Computed values

With GGA-PBEsol, we obtain for tetragonal SrTiO$_{3}$ [P4mm, #99] (at 15 GPa) (remark: doubtful) a static dielectric constant of 134.0. Experimentally, SrTiO3 (Pm-3m) at ambient pressure has a static permittivity of 310 (300 K, at 10-1000 GHz).